Simulation summary

Within PBE, a Re<sub>Mo</sub> center in ordered W<sub>0.5</sub>Mo<sub>0.5</sub>Se<sub>2</sub> [P-6m2, no. 187] (1 in 4) (remark: doubtful) is found to have a net spin magnetization integrated over the cell of 0.246 μ_B and a largest local magnetic moment (spin contribution) of 0.091 μ_B.
Within PBE, a N<sub>O</sub> center (site 3 of 4) in LuScSi<sub>2</sub>O<sub>7</sub> [C2, no. 5] (1 in 21) is found to have a net spin magnetization integrated over the cell of 1 μ_B and a largest local magnetic moment (spin contribution) of 0.837 μ_B.
Within LDA, a Li<sub>Ga</sub> (q = 0) center in α-lithium gallium oxide (28-atom cell) is found to have a net spin magnetization integrated over the cell of 2 μ_B and a largest local magnetic moment (spin contribution) of 0.203 μ_B.
A Mo<sub>W</sub> center in manganese(II) tungstate [P2/c, no. 13] (1 in 4) was studied in PBEsol, where its net spin magnetization integrated over the cell equals 20 μ_B and its largest local magnetic moment (spin contribution) equals 4.273 μ_B.
An Ag<sub>Cd</sub> center in MgCdZn<sub>2</sub>O<sub>4</sub> [Pm, no. 6] (1 in 4) was studied in LDA, where its net spin magnetization integrated over the cell equals 1 μ_B and its largest local magnetic moment (spin contribution) equals 0.279 μ_B.
Within PBE, Sb substituting for Sn in HfSnSe4 [P-3m1] (1 in 4) (remark: doubtful: the moment doesn't fit the electron count, so bands are partly filled on this k-mesh) is found to have a net spin magnetization integrated over the cell of 0.648 μ_B and a largest local magnetic moment (spin contribution) of 0.078 μ_B.
Within rev-vdW-DF2, Sn substituting for Bi in BiBr3 [C2/m] (1 in 8) is found to have a net spin magnetization integrated over the cell of 0.999 μ_B and a largest local magnetic moment (spin contribution) of 0.254 μ_B.
Within optB88-vdW, a V<sub>Al</sub> (q = 0) center in cubic aluminium nitride [F-43m, no. 216] (54-atom cell) is found to have a net spin magnetization integrated over the cell of 3.001 μ_B and a largest local magnetic moment (spin contribution) of 0.423 μ_B.
F substituting for O in MgSiO3 [R3c] (1 in 24) was studied in r2SCAN, where its net spin magnetization integrated over the cell equals 0.999 μ_B and its largest local magnetic moment (spin contribution) equals 0.348 μ_B.
A neutral vacancy on the In sublattice (VIn) in InGaAl₂N₄ [Pm] (simulation box of 32 atoms) was studied in PBE, where its net spin magnetization integrated over the cell equals 3 μ_B and its largest local magnetic moment (spin contribution) equals 0.234 μ_B.
A V<sub>K</sub> (q = 0) center (8-fold site) in K<sub>3</sub>NbO<sub>8</sub> [I-42m, no. 121] (24-atom cell) was studied in LDA, where its net spin magnetization integrated over the cell equals 1 μ_B and its largest local magnetic moment (spin contribution) equals 0.119 μ_B.
A V<sub>Rb</sub> (q = 0) center in RbMgBO<sub>3</sub> [P6<sub>3</sub>/mmc, no. 194] (36-atom cell) was studied in PBEsol (remark: doubtful: the moment doesn't fit the electron count, so bands are partly filled on this k-mesh), where its net spin magnetization integrated over the cell equals 0.774 μ_B and its largest local magnetic moment (spin contribution) equals 0.060 μ_B.
Within r2SCAN, a Cs<sub>Rb</sub> (q = 0) center in CsRbKCrF<sub>6</sub> [F-43m, no. 216] (40-atom cell) is found to have a net spin magnetization integrated over the cell of 12 μ_B and a largest local magnetic moment (spin contribution) of 2.846 μ_B.
Within r2SCAN, an As<sub>Se</sub> center in MoSSe [P-6m2, no. 187] (1 in 8) (remark: doubtful: the moment doesn't fit the electron count, so bands are partly filled on this k-mesh) is found to have a net spin magnetization integrated over the cell of 0.875 μ_B and a largest local magnetic moment (spin contribution) of 0.127 μ_B.
Within revPBE, a V<sub>C</sub> (q = 0) center (6-fold site) in rhombohedral aluminium carbide [R-3m, no. 166] (28-atom cell) (remark: doubtful) is found to have a net spin magnetization integrated over the cell of 0.480 μ_B and a largest local magnetic moment (spin contribution) of 0.018 μ_B.
Within r2SCAN, a V<sub>Zn</sub> (q = 0) center in zinc orthosilicate phase II (28-atom cell) is found to have a net spin magnetization integrated over the cell of 2 μ_B and a largest local magnetic moment (spin contribution) of 0.173 μ_B.
Within r2SCAN, Hf substituting for Ga in In3GaSb4 [P-43m] (1 in 4) (remark: doubtful) is found to have a net spin magnetization integrated over the cell of 0.926 μ_B.
Within WC, a neutral Se vacancy in rock-salt PbSe [Fm-3m] (32-atom cell) (remark: doubtful: the moment doesn't fit the electron count, so bands are partly filled on this k-mesh) is found to have a net spin magnetization integrated over the cell of 0.741 μ_B and a largest local magnetic moment (spin contribution) of 0.088 μ_B.
Within HSE06, a Cr<sub>Nb</sub> center in SnNbS<sub>4</sub> [P3m1, no. 156] (1 in 4) is found to have a net spin magnetization integrated over the cell of 3 μ_B and a largest local magnetic moment (spin contribution) of 3.045 μ_B.
A V<sub>Tl</sub> (q = 0) center (next to 3 P and 1 Sb) in Tl<sub>3</sub>Al<sub>3</sub>P<sub>3</sub>SbAs<sub>2</sub> [P31m, no. 157] (36-atom cell) was studied in PBEsol, where its net spin magnetization integrated over the cell equals 1.043 μ_B and its largest local magnetic moment (spin contribution) equals 0.218 μ_B.
Within PBEsol, an Al<sub>Si</sub> center in titanium orthosilicate [C2, no. 5] (1 in 6) (remark: doubtful: the moment doesn't fit the electron count, so bands are partly filled on this k-mesh) is found to have a net spin magnetization integrated over the cell of 0.778 μ_B and a largest local magnetic moment (spin contribution) of 0.106 μ_B.
A Si<sub>P</sub> center in Mg<sub>2</sub>PBr [R3m, no. 160] (1 in 7) was studied in PBE, where its net spin magnetization integrated over the cell equals 1 μ_B and its largest local magnetic moment (spin contribution) equals 0.156 μ_B.
A V<sub>Al</sub> (q = 0) center (site 1 of 3) in ordered Ga<sub>0.5</sub>Al<sub>1.5</sub>O<sub>3</sub> [R3, no. 146] (40-atom cell) was studied in LDA, where its net spin magnetization integrated over the cell equals 3 μ_B and its largest local magnetic moment (spin contribution) equals 0.368 μ_B.
A V<sub>Ga</sub> (q = 0) center (site 1 of 2) in γ-gallium(II) selenide [R3m, no. 160] (28-atom cell) was studied in PBE+D3(BJ) (remark: doubtful), where its net spin magnetization integrated over the cell equals 0.231 μ_B and its largest local magnetic moment (spin contribution) equals 0.028 μ_B.
Within LDA, S substituting for Cl in Cs2ReCl6 [Fm-3m] (1 in 24) (remark: doubtful: the moment doesn't fit the electron count, so bands are partly filled on this k-mesh) is found to have a net spin magnetization integrated over the cell of 10.85 μ_B and a largest local magnetic moment (spin contribution) of 2.140 μ_B.
Within PBEsol+D3, an In<sub>Zn</sub> center (site 1 of 2) in CdZn<sub>2</sub>Te<sub>3</sub> [P3m1, no. 156] (1 in 8) (remark: doubtful) is found to have a net spin magnetization integrated over the cell of 0.486 μ_B and a largest local magnetic moment (spin contribution) of 0.121 μ_B.
Within PBE, a P<sub>O</sub> center (site 2 of 3) in Cs<sub>3</sub>AlO<sub>3</sub> [P2<sub>1</sub>/c, no. 14] (1 in 12) is found to have a net spin magnetization integrated over the cell of 1 μ_B and a largest local magnetic moment (spin contribution) of 0.260 μ_B.
A V<sub>Ge</sub> (q = 0) center (next to 1 Ge and 3 Si) in ordered Si<sub>0.5</sub>Ge<sub>0.5</sub> [P1, no. 1] (36-atom cell) was studied in LDA (remark: doubtful), where its net spin magnetization integrated over the cell equals 0.498 μ_B and its largest local magnetic moment (spin contribution) equals 0.171 μ_B.
Within PBE, a Sn<sub>Mo</sub> center (next to 3 S and 3 Se) in ordered MoS<sub>0.5</sub>Se<sub>1.5</sub> [P-3m1, no. 164] (1 in 12) (remark: doubtful) is found to have a net spin magnetization integrated over the cell of 0.169 μ_B and a largest local magnetic moment (spin contribution) of 0.065 μ_B.
Within PBE, an As<sub>O</sub> center (site 1 of 3) in tantalum(V) oxide [Pbam, no. 55] (1 in 20) is found to have a net spin magnetization integrated over the cell of 1 μ_B and a largest local magnetic moment (spin contribution) of 0.398 μ_B.
Within PBEsol, a Ga<sub>Si</sub> center (site 1 of 2) in HfZrSi<sub>2</sub>O<sub>8</sub> [I-4m2, no. 119] (1 in 6) (remark: doubtful: the moment doesn't fit the electron count, so bands are partly filled on this k-mesh) is found to have a net spin magnetization integrated over the cell of 0.778 μ_B and a largest local magnetic moment (spin contribution) of 0.072 μ_B.
A neutral F interstitial in LiBaF3 [Pm-3m] (40-atom cell) was studied in r2SCAN, where its net spin magnetization integrated over the cell equals 1 μ_B and its largest local magnetic moment (spin contribution) equals 0.444 μ_B.